Calculated properties

With DFT (r2SCAN), we obtain for Cu2La4MoO12Zn (space group C2/m, no. 12) a ΔH_f of -2.7 eV atom⁻¹.

Calculations on CoCrFeO4 (space group P4_1, no. 76) with r2SCAN+U yield a ΔH_f of -1.9 eV atom⁻¹.

With DFT (r2SCAN), we obtain for Al2Fe5W (space group I4/mmm, no. 139) a ΔH_f of 0.0 eV atom⁻¹.

Calculations on Nb2WZr (space group P4/mmm, no. 123) with DFT (r2SCAN) yield a ΔH_f of 0.1 eV atom⁻¹.

Calculations on CaHf2Pd9 (space group P4/mmm, no. 123) with DFT (r2SCAN) yield a ΔH_f of -0.8 eV atom⁻¹.

Calculations on Cs3F5 (space group Fdd2, no. 43) with DFT (r2SCAN) yield a ΔH_f of -2.2 eV atom⁻¹.

Calculations on Cr3V (space group Immm, no. 71) with DFT (r2SCAN) yield a ΔH_f of 0.0 eV atom⁻¹.

With DFT (r2SCAN), we obtain for BLiSi (space group F-43m, no. 216) a ΔH_f of -0.2 eV atom⁻¹.